Computed values

1. Pd(111)/w-GaN(0001)/Pd(111) capacitor in short circuit, 8 cation planes thick, fcc Pd strained to fit the film, abrupt single-domain model, at the interface that the polarization points away from: r²SCAN+rVV10 (remark: not checked against measurements) areal density of contacts from the film's N to the electrode's Pd 11.4 per nm², shortest length of contacts from the film's N to the electrode's Pd 2.11 Å, mean length of contacts from the film's N to the electrode's Pd 2.11 Å, areal density of contacts from the film's Ga to the electrode's Pd 26.6 per nm², shortest length of contacts from the film's Ga to the electrode's Pd 2.70 Å, mean length of contacts from the film's Ga to the electrode's Pd 3.00 Å